Simulation summary

When monoclinic cerous phosphate (P2_1/c) is calculated with r2SCAN+U, the net moment is 0.2 μB/atom.

When YNi2B2C (I4/mmm) is calculated with optB86b-vdW, the net moment is 0.0 μB/atom.

We ran optB86b-vdW on Heusler Cu2NiSn and found that its net moment is 0.0 μB/atom.

When CsCl-type TiCo is calculated with r2SCAN+D3, the net moment is 0.4 μB/atom.

When skutterudite EuOs4Sb12 is calculated with HSE06+D3 (remark: in its own antiferromagnetic order), the net moment is 0.0 μB/atom. Experimentally, it has a saturation moment per atom of 0.353 μB (filled skutterudite, single crystal, printed per Eu).

We ran SCAN on monoclinic Ba2CuTeO6 (C2/m) (remark: in its own antiferromagnetic order) and found that its net moment is 0.0 μB/atom.

We ran rVV10 on cubanite (CuFe2S3) (Pnma) (remark: in its own antiferromagnetic order) and found that its net moment is 0.0 μB/atom.

We ran PBE+D3 on hexagonal niobium disilicide and found that its net moment is 0.0 μB/atom.